Simulation summary

| Crystal | Space group | Method | Result |
|---|---|---|---|
| ScSe2 | C2/m | r²SCAN | E_hull 98 meV atom⁻¹; cohesive energy per atom 4.57 eV atom⁻¹; density 4.85 g/cm^3 |
| Zr2RhGe2 | C2/m | r²SCAN | elastic stiffness C46 3.4 GPa |
| Sr3W5N12 | Ia-3d | r2SCAN + spin-orbit coupling | valence-band spin splitting 0.00 meV; linear spin-splitting coefficient for holes 0.00 eV Å; conduction-band spin splitting Δc 0.00 meV; CB spin-splitting coefficient α 0.00 eV Å |
| La2MgRh4Si3 | P-4m2 | r²SCAN | shear modulus 36.4 GPa; modulus of elasticity 100 GPa; Poisson's coefficient ν 0.38; density 7.35 g/cm^3; bulk modulus B 136 GPa; universal elastic anisotropy index 1.3 |
| Sc2IrZn | P4/mmm | r²SCAN | interband imaginary permittivity ε″ at 3 eV 9.0; interband imaginary permittivity ε″ at 5 eV 14 |
| KSbIF3 | P-1 | r²SCAN | mean Bader basin volume V_Bader of K 20.8 Å³; mean Bader basin volume V_Bader of Sb 19.2 Å³; mean Bader basin volume V_Bader of I 48.8 Å³; mean Bader basin volume V_Bader of F 15.9 Å³ |
| ZnGa4Al | C2/c | r²SCAN | Al 3p electron count per atom (filled states) 1.9; EF-referenced center of mass of the occupied Al 3p partial DOS -4.70 eV |
| Ti6Fe5Zn | Immm | r²SCAN | calculated E_gap 0.0 eV |
| Sc3MgHf2 | P4/mmm | r²SCAN | electric field gradient (EFG) Vzz at magnesium nuclei -0.48 ×10²¹ V/m²; asymmetry parameter of the electric field gradient at Mg 0.00; magnitude of the Mg quadrupole coupling constant 2.31 MHz; highest Mg NQR frequency 0.692 MHz; electric field gradient (EFG) Vzz at hafnium nuclei 7.54 ×10²¹ V/m²; asymmetry parameter of the electric field gradient at Hf 0.00 |
| In2BiAs | I-42d | r2SCAN+rVV10 | In 5s electron count per atom (filled states) 1.1; EF-referenced center of mass of the occupied In 5s partial DOS -5.84 eV; In 5p electron count per atom (filled states) 1.7; Bi 6s electron count per atom (filled states) 1.6; EF-referenced center of mass of the occupied Bi 6s partial DOS -10.86 eV; Bi 6p electron count per atom (filled states) 3.4 |
| CoC4N2H4Cl2 | Cmmm | r2SCAN+rVV10 | hole mass parallel to the c-axis 7.3 mₑ |
| Sr2Pd4CuGe3 | P-4m2 | r²SCAN | elastic stiffness C11 134 GPa; elastic stiffness C12 58.9 GPa; elastic stiffness C13 88.4 GPa; elastic stiffness C33 124 GPa; elastic stiffness C44 35.6 GPa; elastic stiffness C66 16.2 GPa |